Computed values

- CoAl in Pm$\bar{3}$m, anti-site disordering, long-range order parameter 0.00, where 1 is ordered and 0 random, begun with parallel moments: LDA on PBEsol geometries (remark: the lattice partly rebuilt itself on relaxing; a cell changed shape, which a film might not allow) mean size of an atom's magnetic moment 0.19 μB, largest size of an atom's magnetic moment 1.24 μB
- amorphous Ga$_{2}$O$_{3}$ (a-Ga$_{2}$O$_{3}$), O atom (bonded to 3 Ga; 2.87 Å from the defect) at an O vacancy holding two H (charge 0; as two H on metals; the missing O was bonded to 3 Ga; nearest metals Ga at 1.7 Å, Ga at 2.1 Å, Ga at 2.9 Å, Ga at 3.2 Å and Ga at 3.5 Å): r2SCAN (remark: such values missed their lab check; a learned potential made the glass) quadrupole coupling C_Q of ¹⁷O 6.38 MHz, field-gradient asymmetry η 0.15